First-principles data

La3Ga5ZrO14 in P321
functional: r2SCAN, of the electrons alone, at long wavelengths
real part of the refractive index: 1.966
birefringence: 0.027

Tl5Se3 in I4/m
functional: DFT (r2SCAN)
net spin moment: 0.0 Bohr magnetons per atom

RbSnBr3 in Imma
functional: r2SCAN, of the electrons alone, at long wavelengths
birefringence: 0.113
real part of the refractive index: 2.283

RhO(OH) in Pmn21
functional: DFT (r2SCAN)
volume per atom: 8 Å3/atom

Mn3SeS2 in I4/mmm
functional: r2SCAN+rVV10
net spin moment: 0.0 Bohr magnetons per atom

SrPtRh2O6 in Cmcm
functional: DFT (r2SCAN)
calculated Eg^dir: 1.89 eV

TlThNS in P-3m1
functional: hybrid DFT (HSE06)
calculated energy band gap: 2.0 eV

ScCo3B2 in P6/mmm, spin polarization neglected
functional: DFT (r2SCAN)
crystallographic density Dx: 6.72 g/cc
E_coh per atom: 5.55 eV/atom
DOS at EF: 0.513 per eV per atom

ZnBrCl in Pna21
functional: DFT (r2SCAN)
net spin moment: 0.0 Bohr magnetons per atom

BaCaOsH6 in F-43m
functional: hybrid DFT (HSE06)
calculated Eg^dir: 3.63 eV

LiAsTe2 in Cc
functional: DFT (r2SCAN)
average effective mass of the heavier carrier: 0.73 m_e

CuCl in F-43m
functional: B3LYP
calculated Eg^dir: 2.57 eV
crystallographic density Dx: 3.86 g/cc
observed: band gap = 3.4 eV (direct), density = 4.14 g/cm³ (γ, zincblende)

SrThO3 in R3c
functional: DFT (r2SCAN)
heat of formation: -3.6 eV/atom

YInS3 in R-3
functional: r2SCAN+rVV10
highest Γ-point phonon frequency without LO–TO splitting: 340 cm⁻¹
Raman scattering efficiency of the strongest peak above 50 cm⁻¹: 476.0 10⁻⁹ per cm and steradian
total Raman efficiency S_tot for shifts above 50 cm⁻¹ without LO lines: 1911.3 10⁻⁹ per cm and steradian
integrated intensity of the dominant Raman line normalised to the sum over all lines above 50 cm⁻¹ (LO lines excluded): 25 %

chalcopyrite CdGeP2 in I-42d
functional: hybrid DFT (HSE06)
calculated Eg^dir: 1.67 eV
crystallographic density Dx: 4.56 g/cc
energy relative to competing phases: -14 meV/atom
observed: band gap = 1.8 eV (0 K), density = 4.48 g/cm³ (chalcopyrite)

CuAu-ordered GaAlAs2 in P-4m2
functional: optB86b-vdW
heat of formation: -0.4 eV/atom